{"formula": "Ca6NiSb2", "sg": "P-62m", "case": "Pb-on-Sb substitution (Pb_Sb), site fraction 1/12", "xc": "r2SCAN", "ΔE_sub [eV]": 1.35}
{"formula": "Ta2RuSi2", "sg": "C2/m", "case": "As-on-Si substitution (As_Si), site fraction 1/12", "xc": "r2SCAN", "ΔE_sub [eV]": 1.16}
{"formula": "Mg3Cd3S4Te2", "sg": "Pm", "case": "neutral Mg vacancy (V_Mg) (site 1 of 3), 24-atom simulation cell, with respect to the elemental phases", "xc": "HSE06", "remark": "doubtful: it includes the strain energy of another functional's geometry", "formation energy [eV]": 5.32}
{"formula": "Hf2ZrTiO8", "sg": "P-42m", "case": "neutral interstitial F atom (F_i), cell size N_atoms = 24", "xc": "HSE06", "remark": "doubtful", "total spin magnetic moment of the cell [μB]": 0.250, "largest local spin magnetic moment μ_spin [μB]": 0.029}
{"formula": "(001) orthorhombic perovskite NaFeF3 surface", "case": "8.1 Å slab", "xc": "HSE06", "magnetization M [Bohr magnetons per atom]": 0.80}
{"formula": "(010) BaN6 surface", "sg": "P21/m", "case": "4.3 Å slab", "xc": "LDA", "remark": "doubtful: it includes the strain energy of another functional's geometry", "surface energy per unit area [J/m^2]": 0.30}
{"formula": "BaScAuTe3", "sg": "Cmcm", "xc": "SevenNet-l3i5 (machine-learned potential)", "ΔE_f [eV per atom]": -1.14}
{"formula": "La2Ni2Ga", "sg": "C2/c", "case": "Cd-on-Ga substitution (Cd_Ga), site fraction 1/6", "xc": "r2SCAN", "lattice constant a [Å]": 9.610, "b lattice parameter [Å]": 5.573, "c lattice constant [Å]": 8.022, "doped-site bond distance d_avg, averaged over the 4 nearest neighbours [Å]": 2.787, "relative variation of the volume per atom [%]": 1.370}
{"formula": "IrPt4Ni7", "sg": "P-3m1", "xc": "MACE-MPA-0 (machine-learned potential)", "ΔE_f [eV per atom]": -0.01}
{"formula": "HgGeF6", "sg": "R-3", "case": "O-on-F substitution (O_F), site fraction 1/24", "xc": "PBEsol+D3", "remark": "doubtful", "calculated widest DOS gap near the Fermi level E_F [eV]": 1.427}
{"formula": "(10-10) La3RhNi2Sn3 surface", "sg": "P-62m", "case": "19.2 Å slab", "xc": "HSE06", "calculated bandgap [eV]": 0.00}
{"formula": "Cu2ZnSiS2Te2", "sg": "C2", "case": "Br substituting for S, 1 in 8", "xc": "LDA", "remark": "doubtful: it includes the strain energy of another functional's geometry", "ΔE_sub [eV]": 1.34}